The band of the Mo-Cl stretch of Cl bonded to Mo (mixed with the Mo-O stretch of OH bonded to Mo and Si; 2 modes per cell) at the reacting site before the step O-H* + O-MoCl4* → (O)2MoCl3* + HCl (earlier: MoCl5 binds at O-H and loses Cl as HCl) on a-SiO$_2$ with 4.1 surface OH sites per nm² (simulation cell of 1.5 nm²) was studied in r²SCAN+rVV10 (remark: such values missed their lab check in r2SCAN+rVV10; one small patch, and a learned potential made the glass; less sure, as it couples to atoms that were held), where its ω$_{harm}$ (lowest mode of the band) equals 414 cm⁻¹ and its max. harmonic freq. in the band equals 426 cm⁻¹.
The band of the antisymmetric C-H stretch of CH3 bonded to Si (6 modes per cell) at the reacting site after the step SiMe3(NMe2) → SiMe3* + NMe2* on bare InP(110) (simulation cell of 1.5 nm²) was studied in r²SCAN+rVV10 (remark: the product may have lower forms), where its ω$_{harm}$ (lowest mode of the band) equals 3066 cm⁻¹, its max. harmonic freq. in the band equals 3114 cm⁻¹, its ν̃_harm (E ⊥ surface) equals 3079 cm⁻¹ and its harmonic wavenumber for an electric field parallel to the surface equals 3089 cm⁻¹.
The band of the Si-N stretch of NH2 bonded to Si (3 modes per cell) at the reacting site after the step N-H* + HfBr4 → N-HfBr3* + HBr on NH$_2$/NH-terminated β-Si$_3$N$_4$(0001) (6.0 NH$_2$ nm⁻², 6.0 NH nm⁻²) (simulation cell of 1.5 nm²) was studied in r²SCAN+rVV10 (remark: such values missed their lab check in r2SCAN+rVV10; the product may have lower forms; less sure, as it couples to atoms that were held), where its ω$_{harm}$ (lowest mode of the band) equals 836 cm⁻¹ and its max. harmonic freq. in the band equals 862 cm⁻¹.
Within r²SCAN+rVV10, the band of the bend of GeH bonded to three Si (2 modes per cell) at the reacting site before the step O-H* + HfCl4 → O-HfCl3* + HCl on Si0.5Ge0.5(100), with OH on each dimer's Si and H on its Ge, on alternate sides of the row (1.2 nm² cell) (remark: one random arrangement of the alloy) is found to have an ω$_{harm}$ (lowest mode of the band) of 549 cm⁻¹ and a max. harmonic freq. in the band of 573 cm⁻¹.
The band of the rock of CH3 bonded to N (mixed with the antisymmetric N-C stretch of CH3 bonded to N; the lower in wavenumber of 2 such; 12 modes per cell) at the reacting site after the step Hf(NMe2)4 → Hf(NMe2)3* + NMe2* on bare AlN(10$\bar{1}$0) (simulation cell of 0.9 nm²) was studied in r²SCAN+rVV10 (remark: the product may have lower forms), where its ω$_{harm}$ (lowest mode of the band) equals 1078 cm⁻¹ and its max. harmonic freq. in the band equals 1171 cm⁻¹.